Compound; Symmetry; Case; Method; Remark; Result
Cs3Rb2AuBi2; R-3m, #166; neutral vacancy on the cesium sublattice (next to 6 Bi, 2 Cs and 6 Rb), 32 atoms per supercell; MS1; -; "net spin magnetization integrated over the cell 0.998 Bohr magnetons; largest single-site spin moment (m_max) 0.046 Bohr magnetons"
LiO; C2/m, #12; substitutional magnesium on the lithium site, doped with 12.5% magnesium; r²SCAN; -; "net spin magnetization integrated over the cell 1 Bohr magnetons; largest single-site spin moment (m_max) 0.473 Bohr magnetons"
Cs2SnHgBr6; Fm-3m, #225; neutral tin self-interstitial, 40 atoms per supercell; LDA; doubtful: the moment doesn't fit the electron count, so bands are partly filled on this k-mesh; "net spin magnetization integrated over the cell 1 Bohr magnetons; largest single-site spin moment (m_max) 0.919 Bohr magnetons"
BaSrS2O8; P-3m1; V substituting for S, 1 in 6; PBEsol; -; "net spin magnetization integrated over the cell 0.989 Bohr magnetons; largest single-site spin moment (m_max) 0.195 Bohr magnetons"
Zr2PdS4; I41/amd, #141; neutral zirconium-on-palladium antisite defect, 28 atoms per supercell; PBEsol; doubtful; "net spin magnetization integrated over the cell 0.405 Bohr magnetons; largest single-site spin moment (m_max) 0.029 Bohr magnetons"
PNO; I212121, #24; neutral vacancy on the nitrogen sublattice, 48 atoms per supercell; r²SCAN; -; "net spin magnetization integrated over the cell 1 Bohr magnetons; largest single-site spin moment (m_max) 0.120 Bohr magnetons"
VW3Se8; Pmm2, #25; neutral vacancy on the tungsten sublattice (site 3 of 3), 24 atoms per supercell; SCAN+rVV10; doubtful; net spin magnetization integrated over the cell 1.677 Bohr magnetons
NiHgF6; R-3, #148; substitutional gallium on the mercury site, substituted fraction x = 1/4; rMGGAC; -; "net spin magnetization integrated over the cell 1 Bohr magnetons; largest single-site spin moment (m_max) 0.459 Bohr magnetons"
Sr3SiO5; P4/ncc; Ag substituting for Sr (6-fold site), 1 in 12; r2SCAN-L; -; "net spin magnetization integrated over the cell 1 Bohr magnetons; largest single-site spin moment (m_max) 0.356 Bohr magnetons"
ordered Ga0.5Al0.5P0.125As0.875; R3, #146; substitutional germanium on the aluminum site (site 2 of 2), substituted fraction x = 1/8; PBEsol; doubtful; "net spin magnetization integrated over the cell 0.403 Bohr magnetons; largest single-site spin moment (m_max) 0.042 Bohr magnetons"
ordered In0.75Ga0.25Te0.5Se0.5; P3m1, #156; neutral vacancy on the gallium sublattice (site 1 of 2), 48 atoms per supercell; rVV10; doubtful: the moment doesn't fit the electron count, so bands are partly filled on this k-mesh; "net spin magnetization integrated over the cell 0.519 Bohr magnetons; largest single-site spin moment (m_max) 0.044 Bohr magnetons"
Sr4NiO6; R-3c, #167; substitutional selenium on the oxygen site, doped with 8.33% selenium; PBEsol; doubtful: the moment doesn't fit the electron count, so bands are partly filled on this k-mesh; "net spin magnetization integrated over the cell 0.667 Bohr magnetons; largest single-site spin moment (m_max) 0.262 Bohr magnetons"
LiCaAlN2; P21/c, #14; substitutional bismuth on the calcium site, substituted fraction x = 1/8; AM05; -; "net spin magnetization integrated over the cell 0.998 Bohr magnetons; largest single-site spin moment (m_max) 0.266 Bohr magnetons"
ordered HfS0.5Se1.25Te0.25; Pm, #6; neutral vacancy on the tellurium sublattice, 48 atoms per supercell; r2SCAN+D3(BJ)-ATM; doubtful: the moment doesn't fit the electron count, so bands are partly filled on this k-mesh; "net spin magnetization integrated over the cell 0.746 Bohr magnetons; largest single-site spin moment (m_max) 0.078 Bohr magnetons"
hexagonal YGaO3; P63cm, #185; substitutional manganese on the gallium site, substituted fraction x = 1/6; PBEsol; -; "net spin magnetization integrated over the cell 4 Bohr magnetons; largest single-site spin moment (m_max) 3.231 Bohr magnetons"
LaH2Cl; -; neutral vacancy on the hydrogen sublattice (6-fold site) in a sheet, 72 atoms per supercell; r2SCAN+D3(BJ); -; "net spin magnetization integrated over the cell 1 Bohr magnetons; largest single-site spin moment (m_max) 0.064 Bohr magnetons"
LiF2H; P63/mmc, #194; neutral hydrogen self-interstitial, 32 atoms per supercell; BLYP; -; "net spin magnetization integrated over the cell 1 Bohr magnetons; largest single-site spin moment (m_max) 0.593 Bohr magnetons"
CsRb2IrO4; I-4m2, #119; neutral oxygen self-interstitial, 32 atoms per supercell; vdW-DF-C09; -; "net spin magnetization integrated over the cell 7.99 Bohr magnetons; largest single-site spin moment (m_max) 0.929 Bohr magnetons"
ZnAl4GeN6; Cm, #8; neutral vacancy on the nitrogen sublattice (site 3 of 4), 36 atoms per supercell; r²SCAN; -; "net spin magnetization integrated over the cell 1 Bohr magnetons; largest single-site spin moment (m_max) 0.099 Bohr magnetons"
CaZrF6; Cmme, #67; neutral vacancy on the calcium sublattice, 32 atoms per supercell; PBEsol; -; "net spin magnetization integrated over the cell 2 Bohr magnetons; largest single-site spin moment (m_max) 0.428 Bohr magnetons"
ordered Sr2PCl0.5Br0.5; P2/m, #10; substitutional potassium on the strontium site (next to 1 Br, 2 Cl and 3 P), substituted fraction x = 1/16; PBEsol; -; "net spin magnetization integrated over the cell 1 Bohr magnetons; largest single-site spin moment (m_max) 0.230 Bohr magnetons"
NaSrLaF6; P3, #143; substitutional oxygen on the fluorine site (next to 8 F, 1 La, 1 Na and 2 Sr), doped with 16.7% oxygen; PBEsol; -; "net spin magnetization integrated over the cell 1 Bohr magnetons; largest single-site spin moment (m_max) 0.872 Bohr magnetons"
InCrBF6; P1, #1; substitutional oxygen on the fluorine site (site 4 of 6), doped with 4.17% oxygen; LDA; -; "net spin magnetization integrated over the cell 15 Bohr magnetons; largest single-site spin moment (m_max) 3.868 Bohr magnetons"
β-Al2TiO5; Cmcm, #63; substitutional nickel on the aluminum site, doped with 8.33% nickel; r2SCAN+rVV10; doubtful: the run may have ended in a false, metastable or unconverged electronic or spin state; "net spin magnetization integrated over the cell 3 Bohr magnetons; largest single-site spin moment (m_max) 2.006 Bohr magnetons"
VSnPtS6; Cm; neutral V interstitial, 27-atom cell; HSE06+D3(BJ); -; "net spin magnetization integrated over the cell 8 Bohr magnetons; largest single-site spin moment (m_max) 1.891 Bohr magnetons; density of states N(E) averaged over approximately EF ± 0.4 eV 0.008 states/eV per atom"
Cs2AgVS4; Fddd, #70; substitutional tin on the vanadium site, doped with 25% tin; PBEsol; doubtful; net spin magnetization integrated over the cell 0.992 Bohr magnetons
ilmenite-type MgGeO3; -; substitutional manganese on the magnesium site, substituted fraction x = 1/8; r²SCAN; -; "net spin magnetization integrated over the cell 5 Bohr magnetons; largest single-site spin moment (m_max) 4.275 Bohr magnetons"
Al6PAsSb4; P1, #1; neutral phosphorus self-interstitial, 48 atoms per supercell; PBEsol; -; "net spin magnetization integrated over the cell 1 Bohr magnetons; largest single-site spin moment (m_max) 0.265 Bohr magnetons"
Cu2ZnGeTe4; I-4, #82; substitutional zirconium on the zinc site, substituted fraction x = 1/4; TM; doubtful; "net spin magnetization integrated over the cell 0.372 Bohr magnetons; largest single-site spin moment (m_max) 0.191 Bohr magnetons"
ilmenite NiTiO3; R-3, #148; substitutional tungsten on the titanium site, substituted fraction x = 1/8; TM; "not the ground state; doubtful"; "net spin magnetization integrated over the cell 14 Bohr magnetons; largest single-site spin moment (m_max) 1.579 Bohr magnetons"
Ge2SnF8; -; neutral vacancy on the fluorine sublattice (site 1 of 3) in a sheet, 33 atoms per supercell; r²SCAN; -; "net spin magnetization integrated over the cell 1 Bohr magnetons; largest single-site spin moment (m_max) 0.201 Bohr magnetons"
CsK2InCl6; R3, #146; neutral indium self-interstitial, 40 atoms per supercell; r2SCAN+rVV10; -; "net spin magnetization integrated over the cell 1 Bohr magnetons; largest single-site spin moment (m_max) 0.361 Bohr magnetons"